| compound | space group | system | theory | result |
|---|---|---|---|---|
| AgYSeTe | Cmm2 | neutral Se-site vacancy, 32-atom cell, μ_i = μ_i(pure element) | MACE-MPA-0+D3(BJ) (machine-learned potential) | formation enthalpy 2.95 eV |
| Mg5Rh6Bi | - | (010) film, about 13 Å thick ({110} on the underlying cubic axes), with Li for the outermost Mg | DFT-PBEsol | density of states within about 0.2 eV of the Fermi energy 0.718 states/eV per atom |
| BaAuSn | P63/mmc | - | hybrid DFT (HSE06) | density of states within about 0.4 eV of the Fermi energy 0.730 states/eV per atom |
| Ta3Ru | Pm-3n | - | DFT-PBEsol | density of states within about 0.4 eV of the Fermi energy 0.623 states/eV per atom |